DFT results

With rMS-RPBEl, we obtain for Ti substituting for Si (4-fold site) in Pt2Si3 [P63/mmc] (1 in 18) a density of states within about 0.4 eV of the Fermi level of 0.287 states/eV per atom.